[r2SCAN+rVV10] non-polar orthorhombic (Pbcn) HfO2 with La on 3.12% of the cation sites, Sc on 3.12% of the cation sites and compensating vacancies on 1.56% of the O sites, stress-free, one quasi-random Hf30LaScO63 cell: volume per cation site = 36.30 Å³
[scalar-relativistic MP2] free pair of neutral sodium and technetium atoms, lowest electronic state found, relative to the separated-atom limit (remark: not checked against measurements): interaction energy (0.6 Å apart) = 517.3 eV, interaction energy (0.7 Å apart) = 303.6 eV, interaction energy (0.9 Å apart) = 126.0 eV, interaction energy (1 Å apart) = 83.59 eV, interaction energy (1.1 Å apart) = 55.51 eV, interaction energy (1.2 Å apart) = 37.04 eV
[LAK on r2SCAN geometries] tetragonal SnO₂ (P42/mnm) doped with 5.7×10²⁰ cm⁻³ Si (2.08% of the Sn sites), periodic dopants in the neutral charge state, lattice vectors of the r2SCAN-relaxed undoped host, spin-orbit effects omitted (remark: the same calculation in HSE06 missed its lab check): computed change in the band gap on doping (between the host-like band edges) = -0.130 eV
[r2SCAN on r2SCAN+rVV10 geometries] amorphous SiO2 with 4.1 Si-CH3 per nm², Hf atom (bonded to 4 I, and to 2 O of the surface) of intact adsorbed HfI4, coverage 0.69 per nm² (remark: one small patch, and a learned potential made the glass; at best metastable, as a reacted form is lower): Bader charge of Hf (ground state) = 2.12 e, Bader charge of Hf (with the core hole, counting its charge) = 1.90 e, adsorbate's gain of Bader electrons with the core hole (which overstates the charge transfer) = 0.14
[r2SCAN ΔSCF on r2SCAN+rVV10 geometries] Mo(110)-(2×1) with 0.5 ML of O in threefold hollow sites, surface Mo atom (bonded to 2 O and 10 Mo, and to N of the adsorbate; 1.1 Å below the adsorbate-free surface's top heavy atom) beside intact adsorbed Sn(NMe2)4, surface coverage 0.89 nm⁻² (remark: its lab check passed, but had no case like this): core-level Mo 3d5/2 binding energy (from the Fermi level, calibrated to one measured line) = 228.36 eV, core-level Mo 3d5/2 binding-energy shift (relative to the substrate's own line) = 0.46 eV, initial-state part of the Mo 3d5/2 shift (relative to the substrate's own line) = 0.50 eV, final-state (screening) part of the Mo 3d5/2 shift (relative to the substrate's own line) = -0.04 eV
[r2SCAN + Boltzmann transport with a constant mean free path] Cu₄Y₃Si₄ (space group Immm), crystal structure from r²SCAN, cell edges a, b, c in order of increasing length (remark: this method missed its lab check; so anisotropic that a polycrystal's value can lie far from the mean): apparent carrier density from the size of the mean Hall coefficient at 295 K = 0.774 ×10²² cm⁻³, Hall mobility at 295 K per nm of mean free path = 2.68 cm²/(V s)
[r2SCAN+rVV10] OH/H-terminated GaN(10-10) (one OH per surface Ga, one H per surface N), etch step *NH + HCl(g) → Cl (on 1 Ga) + *NH-H (HCl splitting its H-Cl bond), cell area 0.99 nm²: change in the cell's outward dipole (after the step, with any gaseous product gone, from the surface before the step) = -0.18 e Å
[RPBE ΔSCF on r2SCAN+rVV10 geometries] clean Ru(0001) surface, surface Ru atom (bonded to 9 Ru, and to 2 C of the adsorbate; level with the adsorbate-free surface's top heavy atom) beside reacted PhSH (split into C6H5S (on Ru) and H (on Ru)), surface coverage 0.99 nm⁻² (remark: its lab check passed, but had no case like this; other products may be lower): core-level Ru 3d5/2 binding energy (from the Fermi level, calibrated to one measured line) = 279.76 eV, core-level Ru 3d5/2 binding-energy shift (relative to the substrate's own line) = -0.23 eV